Calculated properties

At the r2SCAN meta-GGA level, VAg3La2Ca3F18 (space group Pm) shows a volume of 13 Å³ per atom.